First-principles data

At the HSE06 hybrid DFT level, tetragonal LaZnPO in P4/nmm, No. 129 shows a mean atomic volume of 18.2 Å^3/atom.

At the r2SCAN meta-GGA level, the (112) surface plane of orthorhombic Mg$_{3}$RhSn in Cmcm, No. 63 shows a γ$_{surf}$ of 1.00 J/m².

At the r2SCAN+rVV10 level, monoclinic NaCu(CO$_{3}$)(SO$_{4}$) in P2$_{1}$, No. 4 shows a crystallographic density D$_{x}$ of 2.73 g/cc, a formation energy ΔE$_{cp}$ relative to the most competing phases of 92 meV atom⁻¹ and a cohesive energy (E$_{coh}$) of 4.64 eV/atom.

According to r2SCAN+rVV10, monoclinic BaSb$_{2}$O$_{4}$ in C2/m, No. 12 has a calculated min. direct gap of 3.51 eV.

At the the study of adsorption in BEEF-vdW (on RPBE's structures) level, the (101) surface plane of orthorhombic ScWSi in Pnma, No. 62 (slab: large) shows a BEEF-vdW ensemble uncertainty in the C adsorption energy of 0.18 eV, a BEEF-vdW ensemble uncertainty in the O adsorption energy of 0.31 eV and a BEEF-vdW ensemble standard deviation of E$_{ads}$(C) − E$_{ads}$(O) of 0.29 eV.

According to HSE06 with spin-orbit coupling where it matters, over all directions, Sr3La4O9 in Cc has a CBM effective mass of 2.07 m_e.

At the r2SCANh level, triclinic Zn$_{15}$BeTa$_{8}$N$_{24}$ in P1, No. 1 shows a calculated electronic band gap of 3.48 eV.

At the r2SCAN+rVV10 level, the (100) surface plane of monoclinic FeVTe$_{2}$ in P2$_{1}$/c, No. 14 shows a work function of 4.66 eV.

At the the study of adsorption in BEEF-vdW (on RPBE's structures) level, the (31$\bar{1}$) surface plane of monoclinic Ti$_{4}$N$_{3}$ in C2/m, No. 12 (slab: large) shows a BEEF-vdW ensemble uncertainty in the O adsorption energy of 0.47 eV.

According to r2SCAN meta-GGA, the (10$\bar{1}$0) surface plane of NiAs-type titanium monosulfide has a work function of 3.94 eV.

At the r2SCAN meta-GGA level, tetragonal Mn$_{4}$Ni$_{15}$Ga in P4/mmm, No. 123 shows a bulk modulus B of 192 GPa.

At the r2SCANh level, monoclinic Ca$_{15}$SnGe$_{16}$O$_{48}$ in Cm, No. 8 shows a magnetic moment of 0.00 μ_B/atom.

At the r2SCAN meta-GGA level, orthorhombic Y$_{4}$Ni$_{3}$Zn in Pmm2, No. 25 shows a magnetic moment of 0.00 μ_B/atom.

At the DFT (PBEsol) level, hexagonal Laves phase YRu$_{2}$ shows a mean atomic volume of 17.2 Å^3/atom.

At the r2SCAN meta-GGA level, modified spinel magnesium orthosilicate shows a bulk modulus B of 172 GPa. In experiments on Mg2SiO4 (Imma), the bulk modulus is 174 GPa (β-spinel, 300 K).

According to rev-vdW-DF2, trigonal InSiSe$_{3}$ in P$\bar{3}$1m, No. 162 has a ΔH$_{f}$ of -0.48 eV/atom.

According to r2SCANh, Ag8Ga7SbSe8S8 in P1 has a magnetic moment of 0.00 μ_B/atom.

At the r2SCAN+rVV10 level, triclinic ordered CaZr$_{0.5}$Ti$_{0.5}$SiO$_{5}$ in P$\bar{1}$, No. 2 shows a crystallographic density D$_{x}$ of 3.77 g/cc, a formation energy ΔE$_{cp}$ relative to the most competing phases of 12 meV atom⁻¹ and a cohesive energy (E$_{coh}$) of 6.77 eV/atom.

According to r2SCAN meta-GGA, the (001) surface of Hf6Zr3N in Cmc21 has a γ$_{surf}$ of 2.03 J/m².

At the HSE06+D3 level, orthorhombic Cu$_{2}$MgSiS$_{4}$ in Pmn2$_{1}$, No. 31 shows a calculated min. direct gap of 3.25 eV, a crystallographic density D$_{x}$ of 3.52 g/cc and a formation energy ΔE$_{cp}$ relative to the most competing phases of 2 meV atom⁻¹. Experimentally, it has a band gap of 3.2 eV (orthorhombic) and a density of 3.392 g/cm³ (orthorhombic, from X-ray cell).

According to r2SCAN meta-GGA, the (101) surface plane of monoclinic Zr$_{3}$N$_{4}$ (zirconium(IV) nitride) in C2/m, No. 12 has a VBM depth below vacuum of 4.78 eV.

At the r2SCAN meta-GGA level, the (100) surface of In3SeS3 in I-43m shows a ΔE$_{ads}$ of undissociated H$_{2}$O at the r²SCAN level of -0.49 eV.

At the r2SCAN+rVV10 level, monoclinic RhBi$_{2}$ in P2$_{1}$/c, No. 14 shows a surface energy for the energetically favored orientation and termination of 0.65 J/m² and an electron work function for the energetically most favorable surface orientation and termination of 4.11 eV.

At the r2SCAN+rVV10 level, Al2Te2Se in Imm2 shows a mean atomic volume of 29.9 Å^3/atom.